{"formula": "tetragonal Si3Y", "sg": "I4/mmm", "case": "Ni_Si center (site 2 of 2), site fraction 1/24", "xc": "r²SCAN", "DOS within ~0.4 eV of EF [states/eV per atom]": 0.335}
{"formula": "Cr2C", "sg": "R-3m", "case": "(11-20) surface, 5.5 Å film", "xc": "HSE", "DOS within ~0.2 eV of EF [states/eV per atom]": 0.497}
{"formula": "Se10SnZr4", "case": "V_Se× center (site 4 of 5) in a sheet, 30-atom supercell", "xc": "GFN1-xTB (tight binding)", "theoretical maximum gap around the Fermi energy [eV]": 0.565, "theoretical E_gap (HOMO-LUMO) [eV]": 0.565}
{"formula": "tetragonal In2LaMgZn", "sg": "I-4m2", "case": "V_In× center, supercell size: 25 atoms, reference: pure elements", "xc": "r²SCAN", "energy of formation [eV]": 1.0}
{"formula": "monoclinic S3Sb2", "sg": "P21/c", "case": "two-dimensional (2D) nanosheet, N = 4 layers", "xc": "optPBE-vdW", "E_vac − E_CBM [eV]": 4.1}
{"formula": "monoclinic S3SeSnTi", "sg": "Pm", "case": "two-dimensional (2D) nanosheet, 1L", "xc": "rVV10", "cleavage energy [J/m^2]": 0.4}
{"formula": "orthorhombic Ag2Al8Cu3", "sg": "Cmmm", "case": "Ag_Cu× center (14-fold site), 26-atom supercell", "xc": "rMS-RPBEl", "DOS within ~0.4 eV of EF [states/eV per atom]": 0.252}
{"formula": "tetragonal AgGeInSe4", "sg": "I-4", "case": "V_In× center, 35-atom supercell", "xc": "GGA-PBEsol", "remark": "doubtful: this method may have relaxed the cell to another structure than the given one", "cell spin magnetic moment [Bohr magnetons]": 0.467, "max. atomic spin moment ms [Bohr magnetons]": 0.072}
{"formula": "tetragonal Rh2RuTa", "sg": "P4/mmm", "case": "Pt_Ru center, site fraction 1/8", "xc": "r²SCAN", "DOS within ~0.4 eV of EF [states/eV per atom]": 0.678}
{"formula": "cubic AuSn (110) surface", "sg": "Pm-3m", "case": "14.8 Å slab", "xc": "HSE", "DOS within ~0.2 eV of EF [states/eV per atom]": 0.338}
{"formula": "orthorhombic GeNi2Si", "sg": "Pmc21", "xc": "r²SCAN", "DOS within ~0.2 eV of EF [states/eV per atom]": 0.280}
{"formula": "BaHOBr", "sg": "Pnma", "case": "Te substituting for Br, 1 in 8", "xc": "N12", "cell spin magnetic moment [Bohr magnetons]": 1.002, "max. atomic spin moment ms [Bohr magnetons]": 0.382}